Computed values

Crystal; System; Theory; Remark; Result
single W atom adsorbed on Al(111); -; r2SCAN+rVV10; "this method missed its lab check on barriers; the search for paths was incomplete; functionals disagree on its spin"; lowest hopping diffusion barrier 0.210 eV
a-Si3N4 with coverages of 4.3 nm⁻² for F and 4.3 nm⁻² for NH; etch step F2(g) → F (on a further H) + F (on a further N), with the surface's N-H parted, which frees HF (the first reaction of F2 near the Si-N back bond of (*N)3SiF), at a site with one N that starts bonded to Si at 1.74, Si at 1.77 and Si at 1.79 Å, 1.16 nm² cell; r2SCAN+rVV10; "one patch of a glass that a learned potential made; one site of one small amorphous model; the surface is metastable, as it has a lower form"; ΔZPE_ads (before reaction) 0.01 eV
the gas-phase ion-pair formation e⁻ + SiH2Cl → SiHCl⁺ + H⁻ + e⁻; -; r2SCAN-D4//ωB97X-D3(BJ); not checked against measurements; thermochemical onset at 0 K 10.96 eV
the reaction Rh(EtCp)(chd)* → Rh(chd)* + (EtCp)* on Rh(111); chd: 1,3-cyclohexadiene; r2SCAN+rVV10//rev-vdW-DF2; "this method puts whole depositions too far uphill; the slab's lower magnetic state isn't used"; reaction energy with each species adsorbed separately -2.21 eV